| formula | case | functional | remark | result |
|---|---|---|---|---|
| amorphous Ga-Zn oxide (Ga:Zn = 1:5) | 19 O atoms (those within 4 Å of the defect) at an O vacancy holding two H (charge 0; as two H on metals; the missing O was bonded to 1 Ga and 3 Zn; nearest metals Ga at 1.6 Å, Zn at 2.1 Å, Zn at 2.2 Å, Zn at 3.0 Å and Zn at 3.5 Å) | r2SCAN meta-GGA | not checked against measurements; a learned potential made the glass; includes a lasting rearrangement of the glass | average initial-state O 1s BE shift vs. the same atoms in the defect-free cell -0.07 eV |
| a-InGaZnO (In:Ga:Zn = 1:1:2) | 90 O atoms, quenched structure 8, no defects | r2SCAN meta-GGA | not checked against measurements; a learned potential made the glass | average initial-state O 1s binding energy shift of the 10 atoms bonded to 2 Ga and 1 Zn, relative to the average over all O atoms 0.08 eV; average initial-state O 1s binding energy shift of the 5 atoms bonded to 1 Ga and 2 Zn, relative to the average over all O atoms -0.33 eV; average initial-state O 1s binding energy shift of the 7 atoms bonded to 1 Ga and 3 Zn, relative to the average over all O atoms 0.30 eV; average initial-state O 1s binding energy shift of the 7 atoms bonded to 2 In and 1 Ga, relative to the average over all O atoms -0.05 eV; mean initial-state O 1s BE shift from the all-site mean for the 3 sites with 2 In, 1 Ga and 1 Zn nearest neighbours 0.16 eV; average initial-state O 1s binding energy shift of the 4 atoms bonded to 2 In and 1 Zn, relative to the average over all O atoms -0.47 eV |